First-principles data

[r2SCAN ΔSCF on HSE06 geometries] SiO2 on Si(001) under 1.5% biaxial tension, Si atom (bonded to 3 O at 1.61 to 1.63 Å and 1 Si at 2.35 Å; 0.5 Å into the Si from the interface) in a stack (remark: atoms' shifts narrowly missed their lab check; one small model of the interface; the frozen core made Si's shifts 12% too large in test molecules): E_B − ⟨E_B⟩ for Si 2p (average taken inside the Si layer) = 2.22 eV